Calculations on amorphous Al2O3-HfO2-Ta2O5 (45.8 mol% Al2O3 and 6.9 mol% Ta2O5, balance HfO2) with r2SCAN+rVV10 (remark: a learned potential made the glass; this method failed its lab check; its conductivities tend to be low) yield an Allen–Feldman thermal conductivity κAF at T = 100 K of 0.372 W/m·K, an Allen–Feldman thermal conductivity κAF at T = 150 K of 0.560 W/m·K, an Allen–Feldman thermal conductivity κAF at T = 200 K of 0.711 W/m·K, an Allen–Feldman thermal conductivity κAF at T = 250 K of 0.826 W/m·K, an Allen–Feldman thermal conductivity κAF at T = 400 K of 1.02 W/m·K and an Allen–Feldman thermal conductivity κAF at T = 500 K of 1.09 W/m·K.
Calculations on amorphous Al2O3-TiO2-TeO2 (23.4 mol% TiO2 and 20.3 mol% TeO2, balance Al2O3) with r2SCAN+rVV10 (remark: a learned potential made the glass; this method failed its lab check; its conductivities tend to be low) yield an Allen–Feldman thermal conductivity κAF at T = 600 K of 1.40 W/m·K.
With r2SCAN+rVV10, we obtain for amorphous As8Se92 (remark: a learned potential made the glass; this method failed its lab check; its conductivities tend to be low) an Allen–Feldman thermal conductivity κAF at T = 600 K of 0.130 W/m·K.
Calculations on amorphous Te39As29Ge22Sb10 with r2SCAN+rVV10 (remark: a learned potential made the glass; this method failed its lab check; its conductivities tend to be low) yield an Allen–Feldman thermal conductivity κAF at T = 600 K of 0.148 W/m·K.
Calculations on amorphous Ge36Te31Se17As16 with r2SCAN+rVV10 (remark: a learned potential made the glass; this method failed its lab check; its conductivities tend to be low) yield an Allen–Feldman thermal conductivity κAF at T = 100 K of 0.142 W/m·K, an Allen–Feldman thermal conductivity κAF at T = 150 K of 0.149 W/m·K, an Allen–Feldman thermal conductivity κAF at T = 200 K of 0.152 W/m·K, an Allen–Feldman thermal conductivity κAF at T = 250 K of 0.153 W/m·K, an Allen–Feldman thermal conductivity κAF at T = 400 K of 0.155 W/m·K and an Allen–Feldman thermal conductivity κAF at T = 500 K of 0.155 W/m·K.
Calculations on amorphous La2O3-Ta2O5-SiO2-HfO2 (32.1 mol% SiO2, 19.1 mol% Ta2O5 and 15.3 mol% HfO2, balance La2O3) with r2SCAN+rVV10 (remark: a learned potential made the glass; this method failed its lab check; its conductivities tend to be low) yield an Allen–Feldman thermal conductivity κAF at T = 100 K of 0.348 W/m·K, an Allen–Feldman thermal conductivity κAF at T = 150 K of 0.455 W/m·K, an Allen–Feldman thermal conductivity κAF at T = 200 K of 0.529 W/m·K, an Allen–Feldman thermal conductivity κAF at T = 250 K of 0.581 W/m·K, an Allen–Feldman thermal conductivity κAF at T = 400 K of 0.665 W/m·K and an Allen–Feldman thermal conductivity κAF at T = 500 K of 0.692 W/m·K.
Calculations on amorphous Te58Se26As16 with r2SCAN+rVV10 (remark: a learned potential made the glass; this method failed its lab check; its conductivities tend to be low) yield an Allen–Feldman thermal conductivity κAF at T = 100 K of 0.129 W/m·K, an Allen–Feldman thermal conductivity κAF at T = 150 K of 0.134 W/m·K, an Allen–Feldman thermal conductivity κAF at T = 200 K of 0.135 W/m·K, an Allen–Feldman thermal conductivity κAF at T = 250 K of 0.136 W/m·K, an Allen–Feldman thermal conductivity κAF at T = 400 K of 0.137 W/m·K and an Allen–Feldman thermal conductivity κAF at T = 500 K of 0.137 W/m·K.
With r2SCAN+rVV10, we obtain for amorphous La0.56Al0.44OxNy (N/(N+O) = 0.3) (remark: a learned potential made the glass; this method failed its lab check; its conductivities tend to be low) an Allen–Feldman thermal conductivity κAF at T = 100 K of 0.383 W/m·K, an Allen–Feldman thermal conductivity κAF at T = 150 K of 0.527 W/m·K, an Allen–Feldman thermal conductivity κAF at T = 200 K of 0.629 W/m·K, an Allen–Feldman thermal conductivity κAF at T = 250 K of 0.701 W/m·K, an Allen–Feldman thermal conductivity κAF at T = 400 K of 0.812 W/m·K and an Allen–Feldman thermal conductivity κAF at T = 500 K of 0.845 W/m·K.
With r2SCAN+rVV10, we obtain for amorphous Si0.78La0.22OxNy (N/(N+O) = 0.35) (remark: a learned potential made the glass; this method failed its lab check; its conductivities tend to be low) an Allen–Feldman thermal conductivity κAF at T = 100 K of 0.351 W/m·K, an Allen–Feldman thermal conductivity κAF at T = 150 K of 0.508 W/m·K, an Allen–Feldman thermal conductivity κAF at T = 200 K of 0.623 W/m·K, an Allen–Feldman thermal conductivity κAF at T = 250 K of 0.709 W/m·K, an Allen–Feldman thermal conductivity κAF at T = 400 K of 0.861 W/m·K and an Allen–Feldman thermal conductivity κAF at T = 500 K of 0.915 W/m·K.
With r2SCAN+rVV10, we obtain for amorphous HfO2-Lu2O3-La2O3-SiO2 (19 mol% Lu2O3, 10.1 mol% SiO2 and 7.6 mol% La2O3, balance HfO2) (remark: a learned potential made the glass; this method failed its lab check; its conductivities tend to be low) an Allen–Feldman thermal conductivity κAF at T = 100 K of 0.396 W/m·K, an Allen–Feldman thermal conductivity κAF at T = 150 K of 0.530 W/m·K, an Allen–Feldman thermal conductivity κAF at T = 200 K of 0.629 W/m·K, an Allen–Feldman thermal conductivity κAF at T = 250 K of 0.699 W/m·K, an Allen–Feldman thermal conductivity κAF at T = 400 K of 0.809 W/m·K and an Allen–Feldman thermal conductivity κAF at T = 500 K of 0.842 W/m·K.
Calculations on amorphous C0.54H0.37Si0.09 (density 2.378 g/cm³) with r2SCAN+rVV10 (remark: a learned potential made the glass; the glass is under strong stress; this method failed its lab check; its conductivities tend to be low) yield an Allen–Feldman thermal conductivity κAF at T = 100 K of 0.389 W/m·K, an Allen–Feldman thermal conductivity κAF at T = 150 K of 0.632 W/m·K, an Allen–Feldman thermal conductivity κAF at T = 200 K of 0.830 W/m·K, an Allen–Feldman thermal conductivity κAF at T = 250 K of 0.988 W/m·K, an Allen–Feldman thermal conductivity κAF at T = 400 K of 1.29 W/m·K and an Allen–Feldman thermal conductivity κAF at T = 500 K of 1.41 W/m·K.
Calculations on amorphous Si0.78H0.22 (density 2.140 g/cm³) with r2SCAN+rVV10 (remark: a learned potential made the glass; this method failed its lab check; its conductivities tend to be low) yield an Allen–Feldman thermal conductivity κAF at T = 600 K of 0.645 W/m·K.
Calculations on amorphous Hf59Al34Ti7 oxide with r2SCAN+rVV10 (remark: a learned potential made the glass; this method failed its lab check; its conductivities tend to be low) yield an Allen–Feldman thermal conductivity κAF at T = 600 K of 1.07 W/m·K.
Calculations on amorphous Se40Ge32As28 with r2SCAN+rVV10 (remark: a learned potential made the glass; this method failed its lab check; its conductivities tend to be low) yield an Allen–Feldman thermal conductivity κAF at T = 600 K of 0.180 W/m·K.
With r2SCAN+rVV10, we obtain for amorphous Al2O3-HfO2-La2O3 (34.6 mol% Al2O3 and 12.5 mol% La2O3, balance HfO2) (remark: a learned potential made the glass; this method failed its lab check; its conductivities tend to be low) an Allen–Feldman thermal conductivity κAF at T = 100 K of 0.361 W/m·K, an Allen–Feldman thermal conductivity κAF at T = 150 K of 0.519 W/m·K, an Allen–Feldman thermal conductivity κAF at T = 200 K of 0.643 W/m·K, an Allen–Feldman thermal conductivity κAF at T = 250 K of 0.735 W/m·K, an Allen–Feldman thermal conductivity κAF at T = 400 K of 0.890 W/m·K and an Allen–Feldman thermal conductivity κAF at T = 500 K of 0.940 W/m·K.
Calculations on amorphous Al2O3/P2O5-doped SiO2 (5.4 mol% Al2O3 and 3.3 mol% P2O5) with r2SCAN+rVV10 (remark: a learned potential made the glass; the cells have voids; this method failed its lab check; its conductivities tend to be low) yield an Allen–Feldman thermal conductivity κAF at T = 600 K of 1.08 W/m·K.
With r2SCAN+rVV10, we obtain for amorphous Sb0.25Te0.75 (remark: a learned potential made the glass; this method failed its lab check; its conductivities tend to be low) an Allen–Feldman thermal conductivity κAF at T = 600 K of 0.166 W/m·K.
With r2SCAN+rVV10, we obtain for amorphous SiO2-Al2O3-BaO (28.7 mol% BaO and 14.9 mol% Al2O3, balance SiO2) (remark: a learned potential made the glass; this method failed its lab check; its conductivities tend to be low) an Allen–Feldman thermal conductivity κAF at T = 100 K of 0.345 W/m·K, an Allen–Feldman thermal conductivity κAF at T = 150 K of 0.467 W/m·K, an Allen–Feldman thermal conductivity κAF at T = 200 K of 0.552 W/m·K, an Allen–Feldman thermal conductivity κAF at T = 250 K of 0.614 W/m·K, an Allen–Feldman thermal conductivity κAF at T = 400 K of 0.724 W/m·K and an Allen–Feldman thermal conductivity κAF at T = 500 K of 0.763 W/m·K.
With r2SCAN+rVV10, we obtain for amorphous SiOxNy (N/(N+O) = 0.77) (remark: a learned potential made the glass; this method failed its lab check; its conductivities tend to be low) an Allen–Feldman thermal conductivity κAF at T = 600 K of 1.73 W/m·K.
Calculations on amorphous In2O3-GeO2-WO3 (34.2 mol% In2O3 and 26.8 mol% WO3, balance GeO2) with r2SCAN+rVV10 (remark: a learned potential made the glass; this method failed its lab check; its conductivities tend to be low) yield an Allen–Feldman thermal conductivity κAF at T = 100 K of 0.374 W/m·K, an Allen–Feldman thermal conductivity κAF at T = 150 K of 0.479 W/m·K, an Allen–Feldman thermal conductivity κAF at T = 200 K of 0.550 W/m·K, an Allen–Feldman thermal conductivity κAF at T = 250 K of 0.599 W/m·K, an Allen–Feldman thermal conductivity κAF at T = 400 K of 0.680 W/m·K and an Allen–Feldman thermal conductivity κAF at T = 500 K of 0.706 W/m·K.
Calculations on amorphous Ge29Sb20Se51 with r2SCAN+rVV10 (remark: a learned potential made the glass; this method failed its lab check; its conductivities tend to be low) yield an Allen–Feldman thermal conductivity κAF at T = 600 K of 0.165 W/m·K.
Calculations on amorphous HfO2-TiO2-Sc2O3 (40.2 mol% TiO2 and 18.3 mol% Sc2O3, balance HfO2) with r2SCAN+rVV10 (remark: a learned potential made the glass; this method failed its lab check; its conductivities tend to be low) yield an Allen–Feldman thermal conductivity κAF at T = 100 K of 0.439 W/m·K, an Allen–Feldman thermal conductivity κAF at T = 150 K of 0.648 W/m·K, an Allen–Feldman thermal conductivity κAF at T = 200 K of 0.805 W/m·K, an Allen–Feldman thermal conductivity κAF at T = 250 K of 0.918 W/m·K, an Allen–Feldman thermal conductivity κAF at T = 400 K of 1.10 W/m·K and an Allen–Feldman thermal conductivity κAF at T = 500 K of 1.16 W/m·K.
With r2SCAN+rVV10, we obtain for amorphous Ta2O5-SiO2-TiO2 (33.3 mol% Ta2O5 and 9.3 mol% TiO2, balance SiO2) (remark: a learned potential made the glass; this method failed its lab check; its conductivities tend to be low) an Allen–Feldman thermal conductivity κAF at T = 600 K of 0.786 W/m·K.
With r2SCAN+rVV10, we obtain for amorphous Hf0.58Sr0.42OxNy (N/(N+O) = 0.35) (remark: a learned potential made the glass; this method failed its lab check; its conductivities tend to be low) an Allen–Feldman thermal conductivity κAF at T = 600 K of 0.746 W/m·K.
With r2SCAN+rVV10, we obtain for amorphous Se40S23Sb21Ge16 (remark: a learned potential made the glass; this method failed its lab check; its conductivities tend to be low) an Allen–Feldman thermal conductivity κAF at T = 600 K of 0.156 W/m·K.
With r2SCAN+rVV10, we obtain for amorphous Y2O3-doped HfO2 (15.6 mol% Y2O3) (remark: a learned potential made the glass; this method failed its lab check; its conductivities tend to be low) an Allen–Feldman thermal conductivity κAF at T = 600 K of 0.976 W/m·K.
Calculations on amorphous SiOxNy (N/(N+O) = 0.19) with r2SCAN+rVV10 (remark: a learned potential made the glass; this method failed its lab check; its conductivities tend to be low) yield an Allen–Feldman thermal conductivity κAF at T = 100 K of 0.447 W/m·K, an Allen–Feldman thermal conductivity κAF at T = 150 K of 0.657 W/m·K, an Allen–Feldman thermal conductivity κAF at T = 200 K of 0.808 W/m·K, an Allen–Feldman thermal conductivity κAF at T = 250 K of 0.919 W/m·K, an Allen–Feldman thermal conductivity κAF at T = 400 K of 1.12 W/m·K and an Allen–Feldman thermal conductivity κAF at T = 500 K of 1.19 W/m·K.
With r2SCAN+rVV10, we obtain for amorphous Te74Ge20Se6 (remark: a learned potential made the glass; this method failed its lab check; its conductivities tend to be low) an Allen–Feldman thermal conductivity κAF at T = 100 K of 0.117 W/m·K, an Allen–Feldman thermal conductivity κAF at T = 150 K of 0.120 W/m·K, an Allen–Feldman thermal conductivity κAF at T = 200 K of 0.122 W/m·K, an Allen–Feldman thermal conductivity κAF at T = 250 K of 0.123 W/m·K, an Allen–Feldman thermal conductivity κAF at T = 400 K of 0.123 W/m·K and an Allen–Feldman thermal conductivity κAF at T = 500 K of 0.123 W/m·K.
Calculations on amorphous Ta63Ga37 oxide with r2SCAN+rVV10 (remark: a learned potential made the glass; this method failed its lab check; its conductivities tend to be low) yield an Allen–Feldman thermal conductivity κAF at T = 100 K of 0.341 W/m·K, an Allen–Feldman thermal conductivity κAF at T = 150 K of 0.451 W/m·K, an Allen–Feldman thermal conductivity κAF at T = 200 K of 0.531 W/m·K, an Allen–Feldman thermal conductivity κAF at T = 250 K of 0.590 W/m·K, an Allen–Feldman thermal conductivity κAF at T = 400 K of 0.695 W/m·K and an Allen–Feldman thermal conductivity κAF at T = 500 K of 0.731 W/m·K.
With r2SCAN+rVV10, we obtain for amorphous TiO2-ZrO2-Nb2O5 (38.6 mol% ZrO2 and 17 mol% Nb2O5, balance TiO2) (remark: a learned potential made the glass; this method failed its lab check; its conductivities tend to be low) an Allen–Feldman thermal conductivity κAF at T = 100 K of 0.473 W/m·K, an Allen–Feldman thermal conductivity κAF at T = 150 K of 0.679 W/m·K, an Allen–Feldman thermal conductivity κAF at T = 200 K of 0.829 W/m·K, an Allen–Feldman thermal conductivity κAF at T = 250 K of 0.938 W/m·K, an Allen–Feldman thermal conductivity κAF at T = 400 K of 1.12 W/m·K and an Allen–Feldman thermal conductivity κAF at T = 500 K of 1.17 W/m·K.
With r2SCAN+rVV10, we obtain for amorphous Se32As28Ge23S17 (remark: a learned potential made the glass; this method failed its lab check; its conductivities tend to be low) an Allen–Feldman thermal conductivity κAF at T = 600 K of 0.159 W/m·K.
Calculations on amorphous In2O3-ZnO-HfO2 (34.6 mol% HfO2 and 23.5 mol% In2O3, balance ZnO) with r2SCAN+rVV10 (remark: a learned potential made the glass; this method failed its lab check; its conductivities tend to be low) yield an Allen–Feldman thermal conductivity κAF at T = 100 K of 0.436 W/m·K, an Allen–Feldman thermal conductivity κAF at T = 150 K of 0.580 W/m·K, an Allen–Feldman thermal conductivity κAF at T = 200 K of 0.682 W/m·K, an Allen–Feldman thermal conductivity κAF at T = 250 K of 0.753 W/m·K, an Allen–Feldman thermal conductivity κAF at T = 400 K of 0.861 W/m·K and an Allen–Feldman thermal conductivity κAF at T = 500 K of 0.893 W/m·K.